Calculated properties

gas-phase dissociative electron attachment e⁻ + CoMe(CO) → Co(CO)⁻ + CH3
functional: B2GP-PLYP-D3(BJ)//ωB97X-D3(BJ)
remark: not checked against measurements
thermochemical threshold energy at 0 K: 2.20 eV

amorphous indium gallium zinc oxide with an atomic ratio of In:Ga:Zn = 3:1:2, Zn atom (bonded to 4 O; 3.20 Å from the defect) at an O vacancy holding two H (charge 0; as two H on metals; the missing O was bonded to 2 In and 1 Ga; nearest metals Ga at 1.8 Å, In at 2.1 Å, In at 2.4 Å, Ga at 3.4 Å and Zn at 3.5 Å)
functional: LAK on r²SCAN geometries
remark: such values missed their lab check; a learned potential made the glass
quadrupole coupling C_Q of ⁶⁷Zn: 20.1 MHz

monoclinic HfO2 (P21/c), W on Hf's site, charge +2, no free-carrier scattering, 1e20 defects/cm³, averaged over directions
functional: r²SCAN + T-matrix and Boltzmann transport
remark: this method missed its lab check on dopants that give free carriers; the defect's scattering is probably a little low; the change in the bonds probably reaches beyond the atoms calculated; the host's anharmonic force constants fit less well than usual
lattice thermal conductivity at 200 K: 18.9 W/(m K)
lattice thermal conductivity at 400 K: 8.97 W/(m K)
lattice thermal conductivity at 600 K: 6.09 W/(m K)

gaseous SiH2(SMe2), name: (dimethyl sulfide)dihydridosilicon
functional: ωB97M-V without VV10//ωB97X-D3(BJ)
remark: not checked against measurements
mean static electronic polarizability: 13.2 Å³

gas-phase reaction CoHBr → Co + HBr
functional: ωB97M-V//PBE0-D3(BJ)
remark: not checked against measurements
activation enthalpy at 298 K (one step): 231.4 kJ/mol
Gibbs energy of activation at 298 K and 1 bar (one step): 231 kJ/mol
Gibbs energy of activation at 500 K and 1 bar (one step): 231 kJ/mol
Gibbs energy of activation at 700 K and 1 bar (one step): 233 kJ/mol

aqueous conversion of [Ni(C2H3O2)(OH)(H2O)4] (octahedral, triplet, ligand bound by 1 carboxyl O) to [Ni(C2H3O2)(OH)(H2O)3] (octahedral, triplet, ligand bound by 2 carboxyl O), balanced by liquid water; ligand, in any protonation state: acetate
functional: LC-ωPBE-D3(BJ)/SMD//B3LYP-D4 with no outer waters
remark: not checked against measurements
standard Gibbs energy change at 25 °C: -7.3 kJ/mol

a Si vacancy near the interface of Si4O5N2 on Si(001), 8.9 Å into the Si from interface 2, at a site bonded to 4 Si
functional: DFT-r2SCAN
remark: one site in one model; a nearby site is lower; a lower state of another sort isn't counted; a broken-symmetry spin state; the same calculation in HSE06 missed its lab check
transition level above valence band of Si (0/-1): 0.52 eV

bare W(110), O atom (bonded to C; one of 3 alike) of intact adsorbed Mo(CO)6, coverage 0.88 per nm²
functional: r²SCAN on r²SCAN+rVV10 geometries
remark: at best metastable, as a reacted form is lower; a charge-transfer final state, so the main line may lie higher
Bader charge of O (with the core hole, counting its charge): -0.72 e
adsorbate's gain of Bader electrons with the core hole (which overstates the charge transfer): 0.91